First-principles data

Task: estimate the vdW-DF result for the (100) facet of CsAlH2 (space group Cmcm) (11.9 Å thick film).
Answer: ionization potential 1.8 eV

Task: estimate the HISS result for the (010) facet of ordered Rb0.6Li0.4I (space group Immm) (9.1 Å thick film).
Answer: ionization potential 6.2 eV

Task: estimate the r²SCAN-L result for the (100) facet of CsAsF4 (space group C2) (7.6 Å thick film).
Answer: ionization potential 6.8 eV

Task: estimate the HISS result for the (001) facet of ScBiO3 (space group P21/c) (15.0 Å thick film).
Answer: ionization potential 6.5 eV

Task: estimate the HISS+SOC result for the (010) facet of Mg2CdHgSe4 (space group Cm) (8.6 Å thick film).
Answer: ionization potential 6.7 eV

Task: estimate the LDA result for a nanosheet of ordered GeSe0.5Te0.5 (remark: doubtful).
Answer: ionization potential 4.2 eV

Q: What does LDA give for a nanosheet of LiH2N (space group C2/c) (2 ML)?
A: The ionization potential is 4.5 eV.

Task: estimate the r2SCAN result for a sheet of In2PbF4 (space group I4/mmm) (4 layers).
Answer: ionization potential 4.7 eV